First-principles data

Within RPBE, tetragonal Zr2AuScO6 (#121) (remark: doubtful: it includes the strain energy of another functional's geometry) is found to have an enthalpy of formation of -2.42 eV/atom.
rhombohedral ZnCuSTe (#160) was studied in MACE-MPA-0 (machine-learned potential), where its enthalpy of formation equals -0.38 eV/atom.
Within DFT (r2SCAN), tetragonal MoTiNa2O6 (#123) is found to have a lattice parameter along the a axis of 3.850 Å, a length of lattice vector c of 7.746 Å, a mass per unit volume of 4.133 g/cm^3 and a mean distance to the closest neighbouring atom of 2.030 Å.
tetragonal AlBiCe2O6 (#123) was studied in DFT (PBEsol), where its mass per unit volume equals 7.518 g/cm^3, its mean distance to the closest neighbouring atom equals 2.113 Å, its lattice parameter along the a axis equals 5.692 Å, its length of lattice vector c equals 4.173 Å and its ⟨d_NN⟩ (Bi site, 6-fold coordination) equals 2.155 Å.
NbW6MoPt4 (Pm) (-1% biaxial strain in the (010) plane) was studied in DFT (PBEsol), where its density of states N(E) averaged over approximately E_F ± 0.4 eV equals 0.705 states/eV per atom, its E_strained − E_unstrained equals 5.423 meV/atom and its avg. in-plane stress (+ = tension) equals -5.530 GPa.
Within CHGNet 0.3.0 (machine-learned potential), monoclinic Ti3WO8 (#12) (ε_biax = +2.25% in the (010) plane, all other strains zero) is found to have an E_strained − E_unstrained of 11.01 meV/atom and an avg. in-plane stress (+ = tension) of 6.747 GPa.
tetragonal NbFeCa2O6 (#123) was studied in DFT (LDA), where its enthalpy of formation equals -2.95 eV/atom.
As measured, Y2O3 (cubic, Ia-3) has a band gap of 5.6 eV. A-type yttria was studied in GW (G0W0@PBE), where its theoretical minimum vertical band gap equals 6.018 eV.
In the lab, unstrained EuO (rock salt, Fm-3m) shows a saturation moment per atom of 3.5 μB (low-temperature limit). EuO (Fm-3m) (-1% uniaxial strain along [111]) was studied in PBE+U, where its total magnetic moment per atom equals 3.50 μB/atom.
Within HSE06@PBE, monoclinic ordered Ge1.5Si1.5N4 (#5) is found to have a theoretical minimum vertical band gap of 4.852 eV.
trigonal ordered Si0.5Sn0.5 (#156) was studied in HSE06@PBE, where its theoretical band gap E_g equals 0.84 eV.
trigonal ScGe2SbTe5 (#156) was studied in rev-vdW-DF2, where its lattice parameter along the a axis equals 4.214 Å, its length of lattice vector c equals 17.08 Å, its mass per unit volume equals 6.007 g/cm^3, its mean distance to the closest neighbouring atom equals 2.930 Å, its shortest Te–neighbor distance in the first coordination shell equals 2.885 Å and its distance from Te to its farthest first-shell neighbor equals 3.265 Å.